Computed values

V3PtN (No. 12) was studied in DFT (PBEsol), where its density of states N(E) averaged over approximately EF ± 0.2 eV equals 0.834 states/eV per atom.
Within DFT (PBEsol), ThIrAl (No. 189) is found to have a density of states N(E) averaged over approximately EF ± 0.2 eV of 0.586 states/eV per atom.
the TaNbInC (11-20) surface (No. 187) (6.3 Å film) was studied in r2SCAN meta-GGA, where its density of states N(E) averaged over approximately EF ± 0.2 eV equals 0.516 states/eV per atom.
Within DFT-LDA, the VMo2 (001) surface (No. 12) (8.7 Å film) is found to have a density of states N(E) averaged over approximately EF ± 0.2 eV of 0.793 states/eV per atom.
the Fe2PtPd (110) surface (No. 123) (9.5 Å film) was studied in HISS (remark: doubtful: the run may have ended in a false, metastable or unconverged electronic or spin state), where its density of states N(E) averaged over approximately EF ± 0.2 eV equals 0.256 states/eV per atom, its spin polarization ratio near the Fermi energy equals -21.29 % and its maximum spin magnetic moment on a single atom equals 3.583 μ_B.
Within MS1, the CoPt (001) surface (No. 129) (7.2 Å film) is found to have a density of states N(E) averaged over approximately EF ± 0.2 eV of 0.838 states/eV per atom, a spin polarization ratio near the Fermi energy of -45.82 % and a maximum spin magnetic moment on a single atom of 1.972 μ_B.
Within r2SCAN meta-GGA, HfOsAs (P-62m) is found to have a density of states N(E) averaged over approximately EF ± 0.2 eV of 0.534 states/eV per atom.
The (100) surface of TaCo2Al5 (I4/mmm) (5.8 Å film) was studied in r2SCAN meta-GGA, where its density of states N(E) averaged over approximately EF ± 0.2 eV equals 0.328 states/eV per atom and its maximum spin magnetic moment on a single atom equals 1.365 μ_B.
Within DFT (PBEsol), the V8AlGe2 (001) surface (No. 12) (5.6 Å film) is found to have a density of states N(E) averaged over approximately EF ± 0.2 eV of 1.237 states/eV per atom.
The (11-20) surface of SnSi3CGe3 (R3m) (5.7 Å film) was studied in DFT (PBEsol), where its density of states N(E) averaged over approximately EF ± 0.2 eV equals 0.447 states/eV per atom.
A (0001) slab of Fe2Co3 (about 10 Å thick ({111} on the underlying cubic axes)) was studied in DFT-LDA (remark: not the ground state), where its density of states N(E) averaged over approximately EF ± 0.2 eV equals 1.651 states/eV per atom, its spin polarization ratio near the Fermi energy equals -13.17 % and its maximum spin magnetic moment on a single atom equals 2.031 μ_B.
A (0001) slab of CrCo3 (about 8 Å thick, with Ir for the outermost Co) was studied in HSE06 hybrid DFT (remark: doubtful: the run may have ended in a false, metastable or unconverged electronic or spin state), where its density of states N(E) averaged over approximately EF ± 0.2 eV equals 0.373 states/eV per atom, its spin polarization ratio near the Fermi energy equals 36.03 % and its maximum spin magnetic moment on a single atom equals 3.085 μ_B.
BaAu (No. 62) was studied in HSE06 hybrid DFT, where its density of states N(E) averaged over approximately EF ± 0.2 eV equals 0.541 states/eV per atom.
Within DFT-LDA, Sc2CoAl4Ge2 (I4/mmm) is found to have a density of states N(E) averaged over approximately EF ± 0.2 eV of 0.274 states/eV per atom.
Within DFT-LDA, AgInBi (Immm) is found to have a density of states N(E) averaged over approximately EF ± 0.2 eV of 0.399 states/eV per atom.
Within DFT (PBEsol), MgZr4Rh5 (P4/mmm) is found to have a density of states N(E) averaged over approximately EF ± 0.2 eV of 0.829 states/eV per atom.